DFT results

## 4H-SiC, Be-F pair (Be$_{Si}$–F$_{C}$), 4H polytype, charge 0, spin 1/2, on the hexagonal site of Si and the quasi-cubic site of C, about C1 symmetry, nucleus: Si with 3 C at 1.85 to 1.86 Å, with the most spin
PBEsol on HSE06 geometries results
remark: this charge is never the stable one; the isotropic part lacks core polarization
isotropic ²⁹Si hyperfine coupling a: -230 MHz
axial ²⁹Si hyperfine coupling b (A∥ = a + 2b): -51.7 MHz

## Si, Cl at an interstitial site, charge 0, spin 1/2, about C2 symmetry, nucleus: Si with 1 Cl at 2.17 Å and 3 Si at 2.31 to 2.37 Å, with the most spin, mean of 2 alike
PBEsol on HSE06 geometries results
remark: the cell is far too small for this state; sensitive to the k-mesh; the isotropic part lacks core polarization
isotropic ²⁹Si hyperfine coupling a: -62.5 MHz
axial ²⁹Si hyperfine coupling b (A∥ = a + 2b): -4.54 MHz